Calculated properties

GGA-PBE gives InGaN₂ [P3m1] a volume of 13.8 Å³/atom.
GGA-PBE gives MnRuPt₃Ni₃ [P4mm] a magnetic moment of 0.93 μB/atom.